We ran TASK on r2SCAN geometries on Ge (Fd-3m) substitutionally doped with 1.4×10²¹ cm⁻³ Ti (3.12 at.%) (periodic array of neutral dopants, at the undoped r2SCAN lattice, no spin-orbit coupling, conduction band edge taken at L) (remark: not checked against measurements) and found that its computed center of gravity of the in-gap impurity band relative to the valence-band maximum is 1.06 eV, its computed bottom of the impurity band in the band gap, measured from the valence band maximum is 0.84 eV, its computed energy above the VBM of the top of the impurity band in the bandgap is 1.19 eV, its occupied fraction of the impurity-derived gap states is 0.0 %, its degree of localisation on Ti of the impurity band in the gap is 78 % and its weight on the first coordination shell of Ti of the impurity band (IB) within the bandgap is 4 %. We ran LAK on r2SCAN geometries on 4H-SiC (P63mc) with Se on 1.56% of the C sites (7.6×10²⁰ cm⁻³) (periodic array of neutral dopants, site beside 4 Si (hexagonal), at the undoped r2SCAN lattice, site symmetry m, no spin-orbit coupling) (remark: not checked against measurements; another form is close in energy, and other methods may prefer it) and found that its computed center of gravity of the in-gap impurity band relative to the valence-band maximum is 2.20 eV, its computed bottom of the impurity band in the band gap, measured from the valence band maximum is 1.90 eV, its computed energy above the VBM of the top of the impurity band in the bandgap is 2.33 eV, its occupied fraction of the impurity-derived gap states is 100 %, its degree of localisation on Se of the impurity band in the gap is 3 % and its weight on the first coordination shell of Se of the impurity band (IB) within the bandgap is 25 %.